First-principles data

Crystal	Space group	Method	Phonon-limited electrical resistivity at 300 K in the lowest-resistivity direction [μΩ·cm]	Ratio of the largest to the smallest principal resistivity	Square-wire resistivity ρ (w = 8 nm, T = 300 K) [μΩ·cm]
HfBH	R-3m	PBEsol	5.50	1.21	25.7